{"formula": "zinc-blende gallium phosphide", "sg": "F-43m, No. 216", "case": "nitrogen-oxygen pair (N_P–O_P), charge +1", "xc": "r2SCAN", "Bader atomic charge at a single Ga site (distance to defect centre: 3.8 Å) [e]": 1.01, "Bader atomic charge at a single Ga site (distance to defect centre: 4.1 Å) [e]": 0.94, "average Bader charge of 2 P atoms 4.9 Å from the defect center [e]": -0.80, "average Bader charge of 2 P atoms 5.2 Å from the defect center [e]": -0.81, "Bader atomic charge at a single P site (distance to defect centre: 5.7 Å) [e]": -0.80}
{"formula": "bare β-Ga2O3(010)", "case": "surface Ga atom (bonded to 3 O, and to N of the adsorbate; 0.1 Å below the adsorbate-free surface's top heavy atom) beside intact adsorbed pyridine, coverage 0.73 per nm²", "xc": "r2SCAN on r2SCAN+rVV10 geometries", "remark": "the surface is metastable, as it has a lower form", "ground-state Bader charge of Ga [e]": 1.85, "net Bader charge of the core-ionized gallium atom, core-hole charge included [e]": 2.24}
{"formula": "wurtzite GaN", "sg": "P63mc", "case": "Tc on Ga's site, charge 0, atom: Ga with 4 N at 1.95 to 1.98 Å, 5.0 Å from the defect", "xc": "r2SCAN", "ground-state Bader charge of Ga [e]": 1.61, "Δq_Bader(Ga) relative to the pristine bulk [e]": 0.00}
{"formula": "intermetallic Ru2Al3", "sg": "I4/mmm, No. 139", "case": "vacancy-mediated migration of gallium, on Ru's site, paired with a vacancy of Ru", "xc": "r2SCAN", "Bader charge on Ga in the most stable configuration [e]": -0.89, "local magnetic moment on Ga in the most stable configuration [μB]": 0, "ground-state relaxation volume [Å³]": 2.9, "shortest Ga-Al distance in the lowest-energy state [Å]": 2.64, "shortest Ga-Ru distance in the lowest-energy state [Å]": 2.71}
{"formula": "zinc-blende gallium arsenide", "sg": "F-43m, No. 216", "case": "selenium-vacancy pair (Se_As–Vac_Ga), charge -2, atom: Ga with 3 As at 2.45 to 2.46 Å and 1 Se at 2.48 Å, 2.5 Å from the defect", "xc": "r2SCAN", "ground-state Bader charge of Ga [e]": 0.72, "Δq_Bader(Ga) relative to the pristine bulk [e]": 0.05}
{"formula": "CuAu-I ordered In0.5Ga0.5As", "case": "technetium substituting for gallium, In and Ga in alternate (001) planes (the real alloy is mostly random), charge 0, atom: Ga with 4 As at 2.48 to 2.50 Å, 4.1 Å from the defect", "xc": "r2SCAN", "ground-state Bader charge of Ga [e]": 0.66, "Δq_Bader(Ga) relative to the pristine bulk [e]": -0.02}